Relaxed structures from a DFT study of the reaction O-In(NMe2)2* + H2O → O-In(NMe2)(OH)* + HNMe2 (co-reactant's ligand exchange; following O-H* + In(NMe2)3 → O-In(NMe2)2* + HNMe2; the grafted In is bonded to two O of the surface) on hydroxylated bixbyite In2O3(111), with 3.4 bridging OH per nm²

They can include metastable forms and reference structures, such as a clean host or a free molecule. Learned potentials proposed many of the starting structures, and made any amorphous part.

A slab (C4H25In49N2O79), relaxed in r2SCAN+rVV10 with the first 49 atoms held:
159
Lattice="14.3236 0 0 -7.1618 12.4046 0 0 0 27.5" pbc="T T F"
H 4.276 0.312 6.001
H 11.913 3.546 6
H 5.291 8.563 6
H 0.086 6.326 6.257
H -1.729 9.163 6.256
H 1.632 9.319 6.257
O 4.125 0.157 6.938
O 12.12 3.493 6.937
O 5.232 8.755 6.94
O -0.043 6.332 7.211
O 1.694 9.202 7.21
O -1.659 9.272 7.21
O 3.449 5.996 7.622
O -3.696 6.416 7.621
O 0.241 12.394 7.621
O 8.838 3.029 7.812
O 5.363 3.233 7.812
O 7.277 6.14 7.812
O 10.528 0.13 7.859
O 2.008 3.218 7.858
O 8.942 9.052 7.859
In -1.904 5.331 8.169
In 3.492 8.091 8.17
In -1.595 11.385 8.169
In 3.666 1.933 8.328
In 7.031 1.986 8.265
In 10.812 2.209 8.328
In 9.084 5.096 8.264
In 5.364 5.319 8.264
In 7 8.26 8.328
In -0.003 8.269 8.389
In 1.7 5.216 8.525
In -3.497 8.32 8.525
In 1.79 11.269 8.525
In 0.347 2.245 8.673
In -5.394 10.978 8.673
In 5.04 11.583 8.672
O 1.87 0.644 8.817
O 12.826 1.298 8.816
O 6.782 10.46 8.818
O -0.257 4.351 9.133
O 3.517 10.007 9.134
O -3.268 10.448 9.133
O 5.279 0.783 9.196
O 11.002 4.181 9.196
O 5.198 7.437 9.195
O -1.653 7.294 9.305
O 1.667 7.327 9.305
O -0.021 10.185 9.306
O 7.274 2.26 10.349
O 5.422 4.94 10.348
O 8.713 5.204 10.328
O 10.535 1.845 10.519
O 7.462 8.224 10.514
O 3.481 2.362 10.571
O 1.952 4.871 10.728
O -3.901 8.265 10.675
O 1.945 11.643 10.685
O 0.282 2.026 10.839
O -5.552 11.13 10.834
O 5.257 11.636 10.83
In 2.043 0.862 11.142
In 5.396 1.318 11.228
In 12.519 1.338 11.183
In 10.499 4.044 11.211
In 5.603 7.08 11.181
In 6.891 10.194 11.164
In -0.02 4.135 11.314
In -3.565 10.312 11.281
In 3.569 10.334 11.303
In 7.138 4.143 11.39
In 1.777 6.926 11.435
In 8.745 1.2 11.463
In 8.915 6.988 11.459
In -2.053 7.386 11.451
In 0.264 10.492 11.452
In 3.815 4.216 11.576
O -0.272 6.266 11.782
O 1.888 9.002 11.784
O -1.589 9.51 11.76
O 5.2 9.031 11.95
O -3.273 12.361 11.902
O -1.94 3.382 11.971
O 6.847 0.054 12.126
O 10.839 5.936 12.132
O 3.777 6.443 12.086
O 8.871 3.331 12.374
O 7.025 6.062 12.36
O 5.54 3.094 12.473
O 12.586 0.884 13.272
O 1.623 0.979 13.266
O 7.212 10.498 13.289
O -3.841 10.125 13.43
O 3.57 10.672 13.44
O 9.116 0.823 13.452
O 0.273 3.977 13.478
O 9.033 7.524 13.47
O 3.311 4.206 13.717
O -1.841 7.606 13.799
O 0.364 10.203 13.778
O 1.543 6.957 13.923
In -1.744 9.66 13.949
In -0.34 6.031 13.951
In 2.111 9.125 13.965
In -3.701 12.221 14.02
In 5.385 9.51 14.084
In -1.708 3.014 14.171
In 3.684 6.244 14.201
In 7.318 0.002 14.312
In 14.287 0.004 14.268
In 1.835 2.85 14.335
In -3.649 6.347 14.331
In 8.969 2.954 14.443
In 7.375 6.367 14.426
In 10.831 0.167 14.463
In 8.783 9.352 14.488
In 5.303 3.261 14.633
O -1.999 5.05 14.766
O 5.552 5.404 14.813
O 3.826 8.241 14.806
O -1.786 11.569 14.789
O 3.797 1.694 14.869
O 7.088 2.112 14.896
O 8.983 5.064 14.888
O 10.842 2.255 15.043
O 6.935 8.364 15.093
O -5.437 11.43 15.33
O -0.369 1.801 15.387
O 5.428 11.383 15.351
O -4.08 8.138 15.687
O 1.925 11.829 15.669
H 0.265 2.204 16.052
H 5.594 11.066 16.262
H -5.125 11.743 16.262
O 1.681 2.99 16.388
H -4.14 8.037 16.642
H 6.503 9.024 16.61
H 1.899 11.964 16.621
In 3.301 1.899 16.937
N 4.912 3.314 17.003
H 3.458 4.841 17.048
H -2.589 11.444 17.225
H 5.138 5.4 17.254
O 6.215 9.635 17.341
H 6.509 1.985 17.362
H 6.927 3.69 17.516
C 4.426 4.608 17.502
N -4.428 12.39 17.606
C 6.142 2.949 17.713
H 5.511 9.162 17.791
H -3.796 10.433 18.035
C -3.378 11.448 17.982
H 0.879 0.712 18.284
H 4.286 4.589 18.592
H -6.005 11.396 18.586
C -5.526 12.384 18.573
H 5.984 2.912 18.8
H -2.934 11.667 18.964
H 1.966 0.204 19.597

A slab (C4H25In49N2O79), relaxed in r2SCAN+rVV10 with the first 49 atoms held:
159
Lattice="14.3236 0 0 -7.1618 12.4046 0 0 0 27.5" pbc="T T F"
H 4.276 0.312 6.001
H 11.913 3.546 6
H 5.291 8.563 6
H 0.086 6.326 6.257
H -1.729 9.163 6.256
H 1.632 9.319 6.257
O 4.125 0.157 6.938
O 12.12 3.493 6.937
O 5.232 8.755 6.94
O -0.043 6.332 7.211
O 1.694 9.202 7.21
O -1.659 9.272 7.21
O 3.449 5.996 7.622
O -3.696 6.416 7.621
O 0.241 12.394 7.621
O 8.838 3.029 7.812
O 5.363 3.233 7.812
O 7.277 6.14 7.812
O 10.528 0.13 7.859
O 2.008 3.218 7.858
O 8.942 9.052 7.859
In -1.904 5.331 8.169
In 3.492 8.091 8.17
In -1.595 11.385 8.169
In 3.666 1.933 8.328
In 7.031 1.986 8.265
In 10.812 2.209 8.328
In 9.084 5.096 8.264
In 5.364 5.319 8.264
In 7 8.26 8.328
In -0.003 8.269 8.389
In 1.7 5.216 8.525
In -3.497 8.32 8.525
In 1.79 11.269 8.525
In 0.347 2.245 8.673
In -5.394 10.978 8.673
In 5.04 11.583 8.672
O 1.87 0.644 8.817
O 12.826 1.298 8.816
O 6.782 10.46 8.818
O -0.257 4.351 9.133
O 3.517 10.007 9.134
O -3.268 10.448 9.133
O 5.279 0.783 9.196
O 11.002 4.181 9.196
O 5.198 7.437 9.195
O -1.653 7.294 9.305
O 1.667 7.327 9.305
O -0.021 10.185 9.306
O 7.271 2.262 10.347
O 5.423 4.939 10.347
O 8.713 5.205 10.327
O 10.535 1.846 10.515
O 7.463 8.228 10.514
O 3.48 2.363 10.568
O 1.951 4.87 10.728
O -3.9 8.268 10.674
O 1.95 11.639 10.686
O 0.282 2.026 10.839
O -5.556 11.131 10.837
O 5.255 11.637 10.83
In 2.044 0.863 11.14
In 5.394 1.317 11.228
In 12.519 1.339 11.177
In 10.498 4.046 11.209
In 5.605 7.083 11.182
In 6.887 10.194 11.171
In -0.021 4.135 11.313
In -3.569 10.315 11.286
In 3.575 10.331 11.311
In 8.744 1.2 11.45
In 7.136 4.144 11.391
In 1.777 6.925 11.436
In -2.054 7.389 11.45
In 8.916 6.989 11.458
In 0.265 10.49 11.451
In 3.817 4.216 11.572
O -0.273 6.265 11.78
O 1.891 9.003 11.786
O -1.592 9.513 11.76
O -3.277 12.366 11.911
O -1.941 3.382 11.968
O 5.201 9.029 11.958
O 6.848 0.051 12.117
O 10.846 5.934 12.128
O 3.778 6.442 12.081
O 8.871 3.332 12.368
O 7.028 6.062 12.357
O 5.536 3.089 12.473
O 12.587 0.888 13.268
O 1.623 0.992 13.265
O 7.19 10.517 13.297
O 9.118 0.822 13.435
O -3.848 10.134 13.439
O 0.268 3.971 13.481
O 9.051 7.526 13.462
O 3.59 10.665 13.458
O 3.31 4.208 13.708
O -1.84 7.61 13.799
O 0.365 10.204 13.779
In -0.343 6.032 13.948
O 1.541 6.952 13.915
In -1.751 9.665 13.948
In 2.11 9.122 13.966
In -3.706 12.233 14.035
In 5.394 9.481 14.116
In -1.711 3.017 14.166
In 3.688 6.242 14.196
In 7.321 0.003 14.301
In 14.292 0.013 14.254
In 1.845 2.856 14.328
In -3.65 6.351 14.329
In 10.825 0.175 14.443
In 8.967 2.96 14.436
In 7.371 6.374 14.424
In 8.771 9.349 14.494
In 5.3 3.25 14.636
O -1.999 5.052 14.769
O 5.549 5.391 14.804
O 3.811 8.232 14.81
O -1.784 11.581 14.776
O 3.764 1.711 14.903
O 7.091 2.108 14.877
O 8.98 5.066 14.885
O 10.839 2.258 15.036
O 6.941 8.357 15.053
O -5.446 11.44 15.335
O -0.394 1.786 15.404
O 5.415 11.398 15.385
O -4.076 8.14 15.691
O 1.917 11.851 15.667
H 0.245 2.205 16.044
H 5.517 11.336 16.34
H -5.099 11.763 16.263
O 1.664 3.041 16.377
H -4.152 8.023 16.642
H 1.874 12.022 16.612
In 3.292 1.945 17.011
N 4.976 3.278 17.011
H 3.663 4.926 17.126
H -2.521 11.527 17.131
H 6.468 1.817 17.315
H 5.378 5.338 17.274
H 7.026 3.476 17.508
C 4.621 4.597 17.541
N -4.394 12.381 17.573
C 6.184 2.798 17.694
H -3.658 10.443 17.943
C -3.292 11.479 17.904
H 1.627 3.334 18.064
H 0.885 0.565 18.305
H 4.533 4.575 18.638
H -5.842 11.277 18.621
C -5.454 12.305 18.575
H 6.032 2.744 18.781
O 2.079 3.056 18.908
H -2.839 11.7 18.882
H 2.468 3.856 19.271
H 2.045 0.175 19.583

A slab (C4H25In49N2O79), relaxed in r2SCAN+rVV10 with the first 49 atoms held:
159
Lattice="14.3236 0 0 -7.1618 12.4046 0 0 0 27.5" pbc="T T F"
H 4.276 0.312 6.001
H 11.913 3.546 6
H 5.291 8.563 6
H 0.086 6.326 6.257
H -1.729 9.163 6.256
H 1.632 9.319 6.257
O 4.125 0.157 6.938
O 12.12 3.493 6.937
O 5.232 8.755 6.94
O -0.043 6.332 7.211
O 1.694 9.202 7.21
O -1.659 9.272 7.21
O 3.449 5.996 7.622
O -3.696 6.416 7.621
O 0.241 12.394 7.621
O 8.838 3.029 7.812
O 5.363 3.233 7.812
O 7.277 6.14 7.812
O 10.528 0.13 7.859
O 2.008 3.218 7.858
O 8.942 9.052 7.859
In -1.904 5.331 8.169
In 3.492 8.091 8.17
In -1.595 11.385 8.169
In 3.666 1.933 8.328
In 7.031 1.986 8.265
In 10.812 2.209 8.328
In 9.084 5.096 8.264
In 5.364 5.319 8.264
In 7 8.26 8.328
In -0.003 8.269 8.389
In 1.7 5.216 8.525
In -3.497 8.32 8.525
In 1.79 11.269 8.525
In 0.347 2.245 8.673
In -5.394 10.978 8.673
In 5.04 11.583 8.672
O 1.87 0.644 8.817
O 12.826 1.298 8.816
O 6.782 10.46 8.818
O -0.257 4.351 9.133
O 3.517 10.007 9.134
O -3.268 10.448 9.133
O 5.279 0.783 9.196
O 11.002 4.181 9.196
O 5.198 7.437 9.195
O -1.653 7.294 9.305
O 1.667 7.327 9.305
O -0.021 10.185 9.306
O 7.27 2.259 10.348
O 5.433 4.934 10.339
O 8.714 5.203 10.325
O 10.528 1.843 10.512
O 7.468 8.229 10.514
O 3.48 2.36 10.568
O 1.947 4.873 10.725
O -3.889 8.265 10.679
O 1.945 11.645 10.685
O 0.284 2.027 10.839
O -5.553 11.126 10.838
O 5.258 11.638 10.83
In 2.043 0.857 11.128
In 5.393 1.315 11.226
In 12.518 1.34 11.165
In 10.489 4.045 11.205
In 5.613 7.086 11.179
In 6.888 10.194 11.169
In -0.035 4.15 11.31
In -3.564 10.307 11.29
In 3.574 10.335 11.306
In 7.138 4.143 11.388
In 8.739 1.199 11.454
In 1.766 6.928 11.455
In 8.922 6.988 11.455
In -2.039 7.373 11.467
In 0.26 10.489 11.452
In 3.817 4.226 11.552
O -0.279 6.254 11.818
O 1.89 9.022 11.77
O -1.594 9.502 11.779
O -3.278 12.363 11.915
O 12.369 3.375 11.951
O 5.204 9.034 11.958
O 6.838 0.048 12.123
O 10.84 5.933 12.126
O 3.793 6.44 12.058
O 8.867 3.33 12.373
O 7.035 6.062 12.353
O 5.534 3.09 12.466
O 12.578 0.891 13.265
O 1.621 0.974 13.257
O 7.196 10.516 13.299
O 9.096 0.826 13.445
O 0.243 3.951 13.458
O 9.055 7.522 13.462
O -3.853 10.133 13.451
O 3.591 10.675 13.454
O 3.31 4.211 13.689
O 1.588 6.972 13.81
O -1.812 7.587 13.846
O 0.361 10.205 13.786
In 2.113 9.125 13.953
In -1.748 9.646 13.968
In -3.703 12.226 14.035
In 12.582 3.009 14.134
In -0.291 6.01 14.057
In 5.394 9.484 14.115
In 14.278 0.013 14.24
In 3.686 6.261 14.173
In 7.304 0.001 14.309
In 1.832 2.856 14.256
In -3.652 6.339 14.324
In 10.806 0.172 14.446
In 8.951 2.957 14.443
In 7.371 6.376 14.419
In 8.771 9.34 14.495
In 5.291 3.277 14.614
O -2.052 5.015 14.766
O 5.543 5.407 14.787
O 3.817 8.246 14.813
O -1.798 11.572 14.796
O 3.74 1.721 14.902
O 7.064 2.114 14.894
O 8.963 5.061 14.892
O 10.825 2.244 15.044
O 6.944 8.36 15.056
O -5.459 11.458 15.345
O -0.385 1.798 15.393
O 5.416 11.406 15.383
O -4.083 8.14 15.694
O 1.903 11.854 15.673
H 0.233 2.233 16.03
O 0.323 5.423 16.208
O 1.65 3.202 16.318
H 0.902 4.582 16.312
H 5.517 11.335 16.338
H -5.208 11.812 16.263
H -0.572 5.131 16.444
H -4.165 8.027 16.645
H 1.863 12.006 16.621
In 3.237 2.057 16.941
N 4.898 3.386 17.003
H 3.557 5.018 17.05
H 5.264 5.454 17.252
H -2.707 11.635 17.275
H 6.406 1.952 17.354
H 6.936 3.626 17.502
C 4.503 4.71 17.503
N 2.614 0.183 17.655
C 6.105 2.939 17.707
C -3.488 11.656 18.04
H -3.9 10.64 18.118
H 0.768 0.923 18.339
C 1.543 0.215 18.645
H 4.365 4.699 18.593
H -6.083 11.627 18.728
H 5.952 2.914 18.795
H -3.032 11.896 19.012
H 1.888 0.492 19.651

A slab (C2H18In49NO79), relaxed in r2SCAN+rVV10 with the first 49 atoms held:
149
Lattice="14.3236 0 0 -7.1618 12.4046 0 0 0 27.5" pbc="T T F"
H 4.276 0.312 6.001
H 11.913 3.546 6
H 5.291 8.563 6
H 0.086 6.326 6.257
H -1.729 9.163 6.256
H 1.632 9.319 6.257
O 4.125 0.157 6.938
O 12.12 3.493 6.937
O 5.232 8.755 6.94
O -0.043 6.332 7.211
O 1.694 9.202 7.21
O -1.659 9.272 7.21
O 3.449 5.996 7.622
O -3.696 6.416 7.621
O 0.241 12.394 7.621
O 8.838 3.029 7.812
O 5.363 3.233 7.812
O 7.277 6.14 7.812
O 10.528 0.13 7.859
O 2.008 3.218 7.858
O 8.942 9.052 7.859
In -1.904 5.331 8.169
In 3.492 8.091 8.17
In -1.595 11.385 8.169
In 3.666 1.933 8.328
In 7.031 1.986 8.265
In 10.812 2.209 8.328
In 9.084 5.096 8.264
In 5.364 5.319 8.264
In 7 8.26 8.328
In -0.003 8.269 8.389
In 1.7 5.216 8.525
In -3.497 8.32 8.525
In 1.79 11.269 8.525
In 0.347 2.245 8.673
In -5.394 10.978 8.673
In 5.04 11.583 8.672
O 1.87 0.644 8.817
O 12.826 1.298 8.816
O 6.782 10.46 8.818
O -0.257 4.351 9.133
O 3.517 10.007 9.134
O -3.268 10.448 9.133
O 5.279 0.783 9.196
O 11.002 4.181 9.196
O 5.198 7.437 9.195
O -1.653 7.294 9.305
O 1.667 7.327 9.305
O -0.021 10.185 9.306
O 7.272 2.259 10.347
O 5.421 4.941 10.345
O 8.716 5.203 10.325
O 10.534 1.846 10.516
O 7.463 8.229 10.515
O 3.479 2.362 10.573
O 1.95 4.871 10.728
O -3.899 8.266 10.673
O 1.945 11.641 10.688
O 0.285 2.023 10.841
O -5.556 11.128 10.837
O 5.255 11.637 10.829
In 2.044 0.858 11.142
In 5.393 1.319 11.227
In 12.517 1.339 11.176
In 10.501 4.043 11.21
In 5.604 7.084 11.183
In 6.886 10.196 11.172
In -0.018 4.133 11.316
In -3.568 10.311 11.283
In 3.573 10.332 11.31
In 7.139 4.146 11.382
In 1.776 6.927 11.436
In 8.742 1.2 11.456
In 8.917 6.986 11.453
In -2.052 7.385 11.45
In 0.261 10.492 11.454
In 3.815 4.22 11.573
O -0.272 6.262 11.782
O 1.889 9.006 11.787
O -1.594 9.51 11.764
O -3.274 12.359 11.902
O -1.937 3.382 11.97
O 5.202 9.032 11.959
O 6.839 0.052 12.128
O 10.847 5.931 12.125
O 3.777 6.446 12.082
O 8.871 3.33 12.369
O 7.031 6.062 12.352
O 5.542 3.101 12.461
O 12.573 0.888 13.263
O 1.624 0.968 13.274
O 7.193 10.522 13.302
O 9.107 0.821 13.442
O -3.852 10.132 13.436
O 0.274 3.964 13.488
O 9.056 7.52 13.456
O 3.587 10.668 13.456
O 3.302 4.217 13.713
O -1.839 7.604 13.797
O 0.359 10.205 13.777
O 1.537 6.957 13.915
In -0.341 6.029 13.95
In 2.106 9.128 13.968
In -1.752 9.656 13.955
In -3.694 12.219 14.022
In 5.391 9.482 14.116
In -1.711 3.014 14.172
In 3.681 6.249 14.199
In 7.31 0.002 14.312
In 14.273 0.018 14.252
In 1.848 2.844 14.331
In -3.647 6.346 14.328
In 10.817 0.174 14.446
In 8.967 2.958 14.439
In 7.376 6.374 14.419
In 8.769 9.335 14.485
In 5.323 3.278 14.613
O 3.824 1.714 14.81
O -1.997 5.048 14.766
O 5.552 5.407 14.795
O 3.808 8.238 14.81
O -1.792 11.56 14.812
O 7.09 2.111 14.891
O 8.981 5.064 14.881
O 10.836 2.255 15.037
O 6.94 8.355 15.043
O -5.45 11.419 15.345
O -0.402 1.778 15.402
O 5.407 11.395 15.384
O -4.074 8.142 15.68
O 1.909 11.842 15.666
H 0.261 2.151 16.055
H 5.513 11.339 16.34
H -5.127 11.623 16.256
O 1.693 2.88 16.393
H -4.133 8.046 16.635
H 1.869 11.982 16.616
In 3.375 1.885 16.891
N 4.94 3.331 16.993
H 3.453 4.829 17.023
H 5.118 5.422 17.244
H -3.159 11.884 17.347
H 6.57 2.045 17.355
H 6.943 3.761 17.504
C 4.421 4.616 17.486
O -3.993 12.35 17.483
C 6.178 2.999 17.704
H 4.27 4.595 18.573
H 6.022 2.962 18.79

A slab (C2H18In49NO79), relaxed in r2SCAN+rVV10 with the first 49 atoms held:
149
Lattice="14.3236 0 0 -7.1618 12.4046 0 0 0 27.5" pbc="T T F"
H 4.276 0.312 6.001
H 11.913 3.546 6
H 5.291 8.563 6
H 0.086 6.326 6.257
H -1.729 9.163 6.256
H 1.632 9.319 6.257
O 4.125 0.157 6.938
O 12.12 3.493 6.937
O 5.232 8.755 6.94
O -0.043 6.332 7.211
O 1.694 9.202 7.21
O -1.659 9.272 7.21
O 3.449 5.996 7.622
O -3.696 6.416 7.621
O 0.241 12.394 7.621
O 8.838 3.029 7.812
O 5.363 3.233 7.812
O 7.277 6.14 7.812
O 10.528 0.13 7.859
O 2.008 3.218 7.858
O 8.942 9.052 7.859
In -1.904 5.331 8.169
In 3.492 8.091 8.17
In -1.595 11.385 8.169
In 3.666 1.933 8.328
In 7.031 1.986 8.265
In 10.812 2.209 8.328
In 9.084 5.096 8.264
In 5.364 5.319 8.264
In 7 8.26 8.328
In -0.003 8.269 8.389
In 1.7 5.216 8.525
In -3.497 8.32 8.525
In 1.79 11.269 8.525
In 0.347 2.245 8.673
In -5.394 10.978 8.673
In 5.04 11.583 8.672
O 1.87 0.644 8.817
O 12.826 1.298 8.816
O 6.782 10.46 8.818
O -0.257 4.351 9.133
O 3.517 10.007 9.134
O -3.268 10.448 9.133
O 5.279 0.783 9.196
O 11.002 4.181 9.196
O 5.198 7.437 9.195
O -1.653 7.294 9.305
O 1.667 7.327 9.305
O -0.021 10.185 9.306
O 7.276 2.26 10.344
O 5.427 4.942 10.344
O 8.712 5.21 10.328
O 10.537 1.845 10.515
O 7.461 8.225 10.52
O 3.481 2.361 10.567
O 1.951 4.872 10.724
O -3.902 8.267 10.675
O 1.951 11.639 10.687
O 0.285 2.026 10.84
O -5.557 11.13 10.838
O 5.258 11.637 10.831
In 2.044 0.862 11.139
In 5.399 1.312 11.224
In 12.519 1.339 11.178
In 10.5 4.044 11.21
In 5.605 7.085 11.185
In 6.889 10.196 11.176
In -0.023 4.138 11.31
In -3.57 10.311 11.286
In 3.577 10.333 11.312
In 7.143 4.145 11.385
In 1.78 6.926 11.438
In -2.054 7.388 11.45
In 8.745 1.2 11.453
In 8.914 6.987 11.464
In 0.266 10.489 11.453
In 3.818 4.219 11.559
O -0.272 6.268 11.78
O 1.895 9.004 11.786
O -1.593 9.513 11.762
O -3.275 12.363 11.904
O -1.94 3.381 11.968
O 5.207 9.034 11.96
O 6.849 0.051 12.121
O 10.845 5.933 12.127
O 3.781 6.444 12.085
O 8.873 3.33 12.369
O 7.012 6.053 12.376
O 5.546 3.09 12.454
O 12.589 0.89 13.27
O 1.628 0.983 13.269
O 7.2 10.522 13.31
O 9.121 0.818 13.435
O -3.856 10.134 13.441
O 0.265 3.975 13.473
O 9.045 7.519 13.465
O 3.594 10.665 13.462
O 3.319 4.203 13.685
O -1.843 7.608 13.797
O 0.368 10.199 13.778
O 1.542 6.948 13.912
In -1.747 9.66 13.949
In -0.343 6.033 13.95
In 2.113 9.118 13.966
In -3.695 12.226 14.024
In 5.395 9.482 14.119
In -1.71 3.018 14.169
In 3.684 6.231 14.204
In 7.325 0.002 14.31
In 14.29 0.023 14.26
In 1.844 2.866 14.309
In -3.653 6.348 14.328
In 10.824 0.174 14.446
In 8.969 2.959 14.443
In 7.358 6.363 14.443
In 8.771 9.339 14.494
In 5.33 3.244 14.6
O -2.001 5.052 14.765
O 3.815 8.227 14.803
O -1.783 11.572 14.776
O 3.795 1.706 14.865
O 7.098 2.104 14.875
O 8.979 5.066 14.879
O 5.533 5.378 14.874
O 10.842 2.256 15.038
O 6.939 8.354 15.055
O -0.383 1.797 15.406
O -5.433 11.447 15.361
O 5.42 11.402 15.388
O -4.077 8.142 15.69
O 1.917 11.847 15.669
H 0.259 2.222 16.046
H 5.512 11.339 16.345
H -5.123 11.736 16.273
O 1.668 3.055 16.361
H -4.158 8.023 16.641
H 1.863 12.045 16.608
O 4.956 3.23 16.83
In 3.283 1.982 16.914
H 4.864 4.138 17.137
H -2.419 11.65 17.149
N 2.888 0.082 17.688
C -3.13 11.626 17.979
H -3.471 10.587 18.094
H 1.054 0.685 18.526
C 1.902 0.038 18.764
H -5.636 11.417 18.88
H -2.609 11.899 18.907
H 2.308 0.344 19.739

A slab (C2H18In49NO79), relaxed in r2SCAN+rVV10 with the first 49 atoms held:
149
Lattice="14.3236 0 0 -7.1618 12.4046 0 0 0 27.5" pbc="T T F"
H 4.276 0.312 6.001
H 11.913 3.546 6
H 5.291 8.563 6
H 0.086 6.326 6.257
H -1.729 9.163 6.256
H 1.632 9.319 6.257
O 4.125 0.157 6.938
O 12.12 3.493 6.937
O 5.232 8.755 6.94
O -0.043 6.332 7.211
O 1.694 9.202 7.21
O -1.659 9.272 7.21
O 3.449 5.996 7.622
O -3.696 6.416 7.621
O 0.241 12.394 7.621
O 8.838 3.029 7.812
O 5.363 3.233 7.812
O 7.277 6.14 7.812
O 10.528 0.13 7.859
O 2.008 3.218 7.858
O 8.942 9.052 7.859
In -1.904 5.331 8.169
In 3.492 8.091 8.17
In -1.595 11.385 8.169
In 3.666 1.933 8.328
In 7.031 1.986 8.265
In 10.812 2.209 8.328
In 9.084 5.096 8.264
In 5.364 5.319 8.264
In 7 8.26 8.328
In -0.003 8.269 8.389
In 1.7 5.216 8.525
In -3.497 8.32 8.525
In 1.79 11.269 8.525
In 0.347 2.245 8.673
In -5.394 10.978 8.673
In 5.04 11.583 8.672
O 1.87 0.644 8.817
O 12.826 1.298 8.816
O 6.782 10.46 8.818
O -0.257 4.351 9.133
O 3.517 10.007 9.134
O -3.268 10.448 9.133
O 5.279 0.783 9.196
O 11.002 4.181 9.196
O 5.198 7.437 9.195
O -1.653 7.294 9.305
O 1.667 7.327 9.305
O -0.021 10.185 9.306
O 7.277 2.259 10.345
O 5.425 4.941 10.345
O 8.715 5.206 10.327
O 10.535 1.845 10.519
O 7.462 8.226 10.517
O 3.481 2.361 10.569
O 1.95 4.872 10.724
O -3.901 8.264 10.674
O 1.948 11.641 10.689
O 0.284 2.027 10.839
O -5.557 11.128 10.837
O 5.257 11.639 10.831
In 2.043 0.86 11.136
In 5.397 1.313 11.223
In 12.52 1.34 11.18
In 10.5 4.043 11.211
In 5.603 7.084 11.185
In 6.887 10.195 11.174
In -0.021 4.137 11.312
In -3.57 10.307 11.282
In 3.575 10.333 11.311
In 7.143 4.147 11.382
In 1.78 6.926 11.44
In 8.743 1.201 11.458
In 8.914 6.987 11.462
In -2.053 7.386 11.45
In 0.264 10.492 11.455
In 3.816 4.22 11.563
O -0.271 6.266 11.781
O 1.892 9.006 11.787
O -1.592 9.512 11.762
O -3.275 12.358 11.895
O -1.939 3.381 11.969
O 5.204 9.034 11.958
O 6.846 0.054 12.129
O 10.846 5.932 12.127
O 3.779 6.444 12.087
O 8.87 3.33 12.374
O 7.023 6.058 12.364
O 5.552 3.087 12.454
O 12.588 0.892 13.273
O 1.62 0.976 13.262
O 7.196 10.519 13.306
O 9.108 0.829 13.449
O -3.852 10.127 13.436
O 0.268 3.971 13.479
O 9.049 7.518 13.465
O 3.591 10.671 13.458
O 3.311 4.204 13.689
O -1.841 7.607 13.797
O 0.365 10.204 13.781
O 1.541 6.951 13.911
In -0.341 6.032 13.951
In 2.111 9.122 13.967
In -1.747 9.659 13.95
In -3.702 12.218 14.01
In 5.394 9.481 14.116
In -1.707 3.018 14.171
In 3.684 6.233 14.21
In 7.318 0.005 14.319
In 14.289 0.017 14.258
In 1.843 2.855 14.318
In -3.651 6.348 14.329
In 10.821 0.175 14.447
In 8.969 2.961 14.447
In 7.361 6.363 14.437
In 8.771 9.337 14.493
In 5.317 3.259 14.59
O 3.795 1.707 14.82
O -1.999 5.051 14.766
O 5.539 5.375 14.821
O 3.813 8.231 14.8
O -1.788 11.573 14.784
O 7.095 2.114 14.94
O 8.981 5.065 14.882
O 10.843 2.255 15.04
O 6.94 8.353 15.049
O -0.369 1.798 15.404
O -5.434 11.439 15.35
O 5.418 11.402 15.388
O -4.072 8.143 15.69
O 1.917 11.843 15.67
H 0.271 2.199 16.058
H 5.513 11.332 16.344
H -5.107 11.723 16.266
O 1.72 3.001 16.377
H -4.159 8.02 16.64
H 1.875 11.998 16.617
In 3.334 1.914 16.894
O 5.022 3.139 16.864
H 5.849 2.713 17.119
H -2.444 11.527 17.176
N 2.875 0.015 17.655
C -3.18 11.525 17.984
H -3.556 10.498 18.089
H 1.033 0.674 18.426
C 1.853 0.005 18.697
H -5.718 11.396 18.807
H -2.682 11.785 18.929
H 2.233 0.308 19.683
